Crystal; Symmetry; System; Functional; Electronic density of states near the Fermi level (within about 0.4 eV) [states/eV per atom]
ScZr4Se8; R-3m; neutral C interstitial, 26-atom cell; r²SCAN+SOC; 0.305